Simulation summary

Calculations on the F-H complex (off-center substitutional F at the Al site, interstitial H) in cubic Al (aluminium) (space group Fm-3m, No. 225) (108-site supercell, F–H distance 2.56 Å, no shared host neighbors, F coordinated by 3 Al and H by 3 Al) with RPBE on rescaled r2SCAN geometries (remark: not checked against measurements; takes r2SCAN's k-mesh correction, which is too large for this functional; may include binding to the vacancy beside F; the interaction reaches far, so further shells and periodic images may matter) yield an E_b (positive if bound) of 0.377 eV.

Calculations on single Pb atom on freestanding pristine monolayer 1T-HfS₂ with HSE06+rVV10 on r2SCAN+rVV10 geometries (remark: the same calculation in r2SCAN+rVV10 missed its lab check) yield an adsorption energy at the most stable site, relative to the isolated atom (positive = bound) of 1.81 eV.

Calculations on the substitutional-interstitial Ti-B pair (Ti on the Cu site) in cubic Cu (copper) (space group Fm-3m, No. 225) (separated by 2.59 Å, 3 host atoms adjacent to both, 6 Cu around B, 108-site supercell) with RPBE on rescaled r2SCAN geometries (remark: not checked against measurements; the lone B has another site of nearly the same energy) yield an E_b (positive if bound) of 0.244 eV.

Calculations on single Au atom on freestanding pristine monolayer 1T-HfSe₂ with r2SCAN+rVV10 (remark: this method missed its lab check; may not be converged) yield an adsorption energy at the most stable site, relative to the isolated atom (positive = bound) of 1.44 eV, an E_TS (through-sheet penetration, free atom = 0) of 0.27 eV, an energy relative to bulk Au at its deepest site of 2.38 eV and a transition-state energy for passing through the sheet, relative to bulk Au of 4.08 eV.

With HSE06+rVV10 on r2SCAN+rVV10 geometries, we obtain for single titanium adatom on suspended monolayer MoS₂ (1H polytype) without defects (remark: the same calculation in r2SCAN+rVV10 missed its lab check; a lower state that displaces an atom of the sheet isn't counted) an adsorption energy at the most stable site, relative to the isolated atom (positive = bound) of 2.22 eV.

With PBEsol on rescaled r2SCAN geometries, we obtain for the Al-O pair (Al on Ir's site and O off-centre on a vacant Ir site) in Ir (space group Fm-3m) (108-site supercell, 1.79 Å apart, on lattice sites 2.72 Å apart, sharing no host neighbours, O beside 2 Ir) (remark: the same calculation in r2SCAN missed its lab check on indium's pairs in Cu and Ag; may include binding to the vacancy beside O) an E_b (positive if bound) of 0.860 eV.

Calculations on Sc adatom on a free-standing GaS monolayer containing a single top-layer S vacancy with rev-vdW-DF2 on r2SCAN+rVV10 geometries (remark: the same calculation in r2SCAN+rVV10 missed its lab check) yield an adsorption energy at the most stable site, relative to the isolated atom (positive = bound) of 4.46 eV, an E_TS (through-sheet penetration, free atom = 0) of -2.31 eV, a ΔE_min (ref. adatom on pristine sheet) of -3.08 eV and an energy difference between the penetration transition state and an adatom on the pristine sheet, positive if the transition state is higher of -0.92 eV.

With HSE06+rVV10 on r2SCAN+rVV10 geometries, we obtain for single Mn atom on freestanding pristine monolayer GaS (remark: the same calculation in r2SCAN+rVV10 missed its lab check) an adsorption energy at the most stable site, relative to the isolated atom (positive = bound) of 0.22 eV and an E_TS (through-sheet penetration, free atom = 0) of 1.11 eV.

With HSE06+rVV10 on r2SCAN+rVV10 geometries, we obtain for one V atom on free-standing pristine monolayer 1T-HfS2 (remark: the same calculation in r2SCAN+rVV10 missed its lab check; may not be converged) an adsorption energy at the most stable site, relative to the isolated atom (positive = bound) of 2.97 eV.

With HSE06+rVV10 on r2SCAN+rVV10 geometries, we obtain for Au on free-standing divacancy graphene (remark: the same calculation in r2SCAN+rVV10 missed its lab check) an adsorption energy at the most stable site, relative to the isolated atom (positive = bound) of 4.98 eV, an E_TS (through-sheet penetration, free atom = 0) of -4.98 eV, a ΔE_min (ref. adatom on pristine sheet) of -4.67 eV and an energy difference between the penetration transition state and an adatom on the pristine sheet, positive if the transition state is higher of -4.67 eV.

Calculations on an isolated O atom on suspended monolayer h-BN with one B monovacancy with HSE06-D3(BJ) on r2SCAN+rVV10 geometries (remark: barely checked against measurements) yield an adsorption energy at the most favorable site (isolated-atom reference, positive if exothermic) of 5.16 eV, an energy relative to ½ O2 (at its deepest site) of -2.48 eV and an energy relative to an adatom on the pristine sheet (at its deepest site) of -3.76 eV.

With RPBE on rev-vdW-DF2 geometries, we obtain for single Cu atom on freestanding 1H-NbS₂ monolayer with an S divacancy formed by removing the top and bottom S atoms of one column (remark: the same calculation in r2SCAN+rVV10 missed its lab check) an adsorption energy at the most stable site, relative to the isolated atom (positive = bound) of 2.91 eV, an E_TS (through-sheet penetration, free atom = 0) of -1.43 eV, a ΔE_min (ref. adatom on pristine sheet) of -0.24 eV and an energy difference between the penetration transition state and an adatom on the pristine sheet, positive if the transition state is higher of 1.24 eV.

Calculations on isolated Mo atom on defective free-standing ML 1T-ZrS₂ (one V_S, upper S sublayer) with rev-vdW-DF2 on r2SCAN+rVV10 geometries (remark: the same calculation in r2SCAN+rVV10 missed its lab check) yield an adsorption energy at the most stable site, relative to the isolated atom (positive = bound) of 4.66 eV and a ΔE_min (ref. adatom on pristine sheet) of -0.04 eV.

With rev-vdW-DF2 on r2SCAN+rVV10 geometries, we obtain for single indium adatom on suspended monolayer MoTe₂ (1H polytype) without defects (remark: the same calculation in r2SCAN+rVV10 missed its lab check) an adsorption energy at the most stable site, relative to the isolated atom (positive = bound) of 1.15 eV and an E_TS (through-sheet penetration, free atom = 0) of 2.04 eV.

With rev-vdW-DF2 on r2SCAN+rVV10 geometries, we obtain for one Au adatom on freestanding perfect h-BN monolayer with the in-plane lattice expanded by 4% biaxially (remark: the same calculation in r2SCAN+rVV10 missed its lab check) an adsorption energy at the most stable site, relative to the isolated atom (positive = bound) of 0.44 eV and an E_TS (through-sheet penetration, free atom = 0) of 6.68 eV.

With HSE06+rVV10 on r2SCAN+rVV10 geometries, we obtain for an isolated Ca atom on suspended graphene with a 555-777 reconstructed double vacancy (remark: the same calculation in r2SCAN+rVV10 missed its lab check) an adsorption energy at the most stable site, relative to the isolated atom (positive = bound) of 3.23 eV, an E_TS (through-sheet penetration, free atom = 0) of 5.62 eV, a ΔE_min (ref. adatom on pristine sheet) of -2.33 eV and an energy difference between the penetration transition state and an adatom on the pristine sheet, positive if the transition state is higher of 6.52 eV.

With RPBE on r2SCAN+rVV10 geometries, we obtain for one Pd atom on a freestanding ML h-BN membrane with a double-vacancy (DV) defect (remark: the same calculation in r2SCAN+rVV10 missed its lab check) an adsorption energy at the most stable site, relative to the isolated atom (positive = bound) of 4.88 eV, an E_TS (through-sheet penetration, free atom = 0) of -4.01 eV, a ΔE_min (ref. adatom on pristine sheet) of -4.40 eV and an energy difference between the penetration transition state and an adatom on the pristine sheet, positive if the transition state is higher of -3.53 eV.

Calculations on one hydrogen atom on defect-free free-standing single-layer hexagonal BN with HSE06-D3(BJ) on r2SCAN+rVV10 geometries (remark: barely checked against measurements) yield an adsorption energy at the most favorable site (isolated-atom reference, positive if exothermic) of 0.03 eV and an energy relative to ½ H2 (at its deepest site) of 2.23 eV.

Calculations on Ru adatom on free-standing 1H-MoS₂ monolayer with a MoS_6 vacancy, one Mo removed with all six nearest S with r2SCAN+rVV10 (remark: this method missed its lab check; includes a lasting relaxation of the sheet; the empty opening is metastable) yield an adsorption energy at the most stable site, relative to the isolated atom (positive = bound) of 6.89 eV, an energy relative to bulk Ru at its deepest site of -0.22 eV and a ΔE_min (ref. adatom on pristine sheet) of -4.04 eV.

With RPBE on r2SCAN+rVV10 geometries, we obtain for one Cr atom on suspended single-layer 1T-HfSe₂ with a closest-spaced pair of V_Se, one per face (remark: the same calculation in r2SCAN+rVV10 missed its lab check; the empty opening is metastable) an adsorption energy at the most stable site, relative to the isolated atom (positive = bound) of 2.21 eV, an E_TS (through-sheet penetration, free atom = 0) of -1.04 eV, a ΔE_min (ref. adatom on pristine sheet) of -0.32 eV and an energy difference between the penetration transition state and an adatom on the pristine sheet, positive if the transition state is higher of 0.85 eV.

With PBEsol on rescaled r2SCAN geometries, we obtain for the C-C pair (interstitial C) in Ru (space group P63/mmc) (96-site supercell, 2.75 Å apart, sharing 2 host neighbours, each C beside 6 Ru) (remark: not checked against measurements; may not be converged with the cell's size) an E_b (positive if bound) of -0.324 eV.

Calculations on single Hf atom on freestanding 1H-MoS₂ monolayer with an S divacancy formed by removing the top and bottom S atoms of one column with r2SCAN+rVV10 (remark: this method missed its lab check) yield an adsorption energy at the most stable site, relative to the isolated atom (positive = bound) of 6.41 eV, an E_TS (through-sheet penetration, free atom = 0) of -2.47 eV, an energy relative to bulk Hf at its deepest site of 0.28 eV, a transition-state energy for passing through the sheet, relative to bulk Hf of 4.21 eV, a ΔE_min (ref. adatom on pristine sheet) of -3.61 eV and an energy difference between the penetration transition state and an adatom on the pristine sheet, positive if the transition state is higher of 0.32 eV.

Calculations on one Li atom on free-standing monolayer 1H-MoS₂ with O substituting both S atoms of one column with HSE06+rVV10 on r2SCAN+rVV10 geometries (remark: the same calculation in r2SCAN+rVV10 missed its lab check) yield an adsorption energy at the most stable site, relative to the isolated atom (positive = bound) of 2.41 eV, an E_TS (through-sheet penetration, free atom = 0) of 2.71 eV, a ΔE_min (ref. adatom on pristine sheet) of -0.48 eV and an energy difference between the penetration transition state and an adatom on the pristine sheet, positive if the transition state is higher of 4.64 eV.

With r2SCAN+rVV10, we obtain for one Cr atom on free-standing monolayer 1H-MoTe2 with two Te vacancies, one in each face and as close as they can be (remark: this method missed its lab check) an adsorption energy at the most stable site, relative to the isolated atom (positive = bound) of 2.52 eV, an E_TS (through-sheet penetration, free atom = 0) of -1.67 eV, an energy relative to bulk Cr at its deepest site of 1.23 eV, a transition-state energy for passing through the sheet, relative to bulk Cr of 2.08 eV, a ΔE_min (ref. adatom on pristine sheet) of -1.39 eV and an energy difference between the penetration transition state and an adatom on the pristine sheet, positive if the transition state is higher of -0.54 eV.